First-principles data

DFT (r2SCAN) run on H_i at the SiO2/Al0.25Ga0.75N interface for both polarities of Al0.25Ga0.75N, 1.0 Å into amorphous SiO2 from interface 1 (metal-polar Al0.25Ga0.75N(0001)/SiO2), bonded to 1 O at charge +1 and to 1 Ga at charge -1 (remark: one site in one model; the same calculation in HSE06 missed its lab check) finished: ε(+1/-1) − E_VBM, Al0.25Ga0.75N = 2.17 eV